Task: estimate the RPBE-D3//r2SCAN+rVV10 result for CF$_4$ on amorphous Si$_3$N$_4$ (4.3 NH$_2$ and 4.3 NH per nm²) (non-dissociative adsorption, θ = 0.86 nm⁻²) (remark: not checked against measurements; one small patch, and a learned potential made the glass; the surface is metastable, as it has a lower form).
Answer: adsorption energy (negative if bound) -0.18 eV

Task: estimate the HSE06-D3//r2SCAN+rVV10 result for atomic N adsorbed on bare Si0.5Ge0.5(100), with buckled dimers (p(2×2)) (0.82 adsorbates per nm²) (remark: the same calculation in r2SCAN+rVV10 missed its lab check; the gap nearly closes, so it's sensitive to the cell and method; one random arrangement of the alloy; a bond of the surface opens).
Answer: adsorption energy (negative if bound) -5.03 eV and adsorption energy (against half a free N2 molecule) -0.12 eV